Calculated properties

tetragonal Nb2WCo9 (space group P4/mmm); r²SCAN+SOC; density of electronic states g(E) within roughly 0.4 eV on either side of the Fermi level 0.790 states/eV per atom